Task: estimate the r²SCAN result for B₂Cr₃Mn (Fmm2, no. 42).
Answer: volume 9.3 Å³/atom